DFT results

vacancy-ordered double perovskite Rb2SnBr6 in Fm-3m, +0.75% biaxial strain in the (001) plane
functional: GGA-PBEsol
remark: without LO-TO splitting
highest-frequency Γ mode without LO–TO splitting: 212 cm-1

AgCuAl in No. 164
functional: GGA-PBEsol
remark: without LO-TO splitting
highest-frequency Γ mode without LO–TO splitting: 282 cm-1

AsF4 in No. 1, at 4.5 GPa
functional: rVV10
remark: without LO-TO splitting
highest-frequency Γ mode without LO–TO splitting: 703 cm-1

Ta2W2Al in I4/mmm
functional: PET-OMat-S (machine-learned potential)
remark: without LO-TO splitting
highest-frequency Γ mode without LO–TO splitting: 314 cm-1

TaNi2Sn in No. 225
functional: PET-OMat-S (machine-learned potential)
remark: without LO-TO splitting
highest-frequency Γ mode without LO–TO splitting: 178 cm-1

CsKAuP in No. 11, at 4 GPa
functional: GGA-PBEsol
remark: without LO-TO splitting
highest-frequency Γ mode without LO–TO splitting: 339 cm-1

TaMoNiAl in No. 216
functional: HSE06 hybrid DFT
remark: without LO-TO splitting
highest-frequency Γ mode without LO–TO splitting: 302 cm-1

Ba2Zn3 in No. 164
functional: GGA-PBEsol
remark: without LO-TO splitting
highest-frequency Γ mode without LO–TO splitting: 194 cm-1

ScCuSe2 in No. 113, on the lattice of ScCuS2
functional: GGA-PBEsol
remark: without LO-TO splitting
highest-frequency Γ mode without LO–TO splitting: 325 cm-1

InSiTe3 in No. 162, -0.8% uniaxial strain along [1-100]
functional: rVV10
remark: without LO-TO splitting
highest-frequency Γ mode without LO–TO splitting: 455 cm-1

YCu2Ga3 in No. 191
functional: GGA-PBEsol
remark: without LO-TO splitting
highest-frequency Γ mode without LO–TO splitting: 286 cm-1

Ba3OS2 in No. 164, +0.8% uniaxial strain along [1-100]
functional: r2SCAN meta-GGA
remark: without LO-TO splitting
highest-frequency Γ mode without LO–TO splitting: 299 cm-1

Hf4CB3 in No. 123
functional: GGA-PBEsol
remark: without LO-TO splitting
highest-frequency Γ mode without LO–TO splitting: 591 cm-1

Pt2Mo-type MoNi2, -4.5% biaxial strain in the (001) plane
functional: PET-OMAD-S (machine-learned potential)
remark: without LO-TO splitting
highest-frequency Γ mode without LO–TO splitting: 297 cm-1

CsNbO3 in P4mm
functional: r2SCAN meta-GGA
remark: without LO-TO splitting
highest-frequency Γ mode without LO–TO splitting: 867 cm-1

Ti4Fe in No. 87
functional: HSE06 hybrid DFT
remark: without LO-TO splitting
highest-frequency Γ mode without LO–TO splitting: 309 cm-1